{"compound": "gaseous GaMe(OEt)", "system": "name: ethoxo(methyl)gallium", "method": "binary-encounter-Bethe (BEB) theory on Hartree-Fock orbitals with an ωB97M-V threshold", "remark": "not checked against measurements", "σ_max (total electron-impact ionization) [Å²]": 12.9, "electron energy at the ionization cross section maximum [eV]": 78}
{"compound": "gaseous AuMe(PMe3)", "system": "name: methyl(trimethylphosphine)gold", "method": "binary-encounter-Bethe (BEB) theory on Hartree-Fock orbitals with an ωB97M-V threshold", "remark": "not checked against measurements; Hartree-Fock's electronic state may differ from DFT's", "σ_max (total electron-impact ionization) [Å²]": 21.2, "electron energy at the ionization cross section maximum [eV]": 73}
{"compound": "gaseous AlH(OiPr)", "system": "name: hydrido(isopropoxo)aluminium", "method": "binary-encounter-Bethe (BEB) theory on Hartree-Fock orbitals with an ωB97M-V threshold", "remark": "not checked against measurements", "σ_max (total electron-impact ionization) [Å²]": 12.8, "electron energy at the ionization cross section maximum [eV]": 72}
{"compound": "gaseous GaH2(OEt)", "system": "name: ethoxodihydridogallium", "method": "binary-encounter-Bethe (BEB) theory on Hartree-Fock orbitals with an ωB97M-V threshold", "remark": "not checked against measurements", "σ_max (total electron-impact ionization) [Å²]": 10.8, "electron energy at the ionization cross section maximum [eV]": 80}
{"compound": "gaseous MoCpCl(CO)", "system": "name: carbonylchloro(cyclopentadienyl)molybdenum", "method": "binary-encounter-Bethe (BEB) theory on Hartree-Fock orbitals with an ωB97M-V threshold", "remark": "not checked against measurements; Hartree-Fock's electronic state may differ from DFT's", "σ_max (total electron-impact ionization) [Å²]": 20.6, "electron energy at the ionization cross section maximum [eV]": 76}
{"compound": "gaseous NiF", "system": "name: nickel monofluoride", "method": "binary-encounter-Bethe (BEB) theory on Hartree-Fock orbitals with an ωB97M-V threshold", "remark": "not checked against measurements; Hartree-Fock's electronic state may differ from DFT's", "σ_max (total electron-impact ionization) [Å²]": 4.09, "electron energy at the ionization cross section maximum [eV]": 104}
{"compound": "gaseous InHMeCl", "system": "name: chlorohydrido(methyl)indium", "method": "binary-encounter-Bethe (BEB) theory on Hartree-Fock orbitals with an ωB97M-V threshold", "remark": "not checked against measurements", "σ_max (total electron-impact ionization) [Å²]": 10.5, "electron energy at the ionization cross section maximum [eV]": 72}
{"compound": "gaseous IrCp(CO)(OH2)", "system": "name: aqua(carbonyl)(cyclopentadienyl)iridium", "method": "binary-encounter-Bethe (BEB) theory on Hartree-Fock orbitals with an ωB97M-V threshold", "remark": "not checked against measurements; Hartree-Fock's electronic state may differ from DFT's", "σ_max (total electron-impact ionization) [Å²]": 22.5, "electron energy at the ionization cross section maximum [eV]": 77}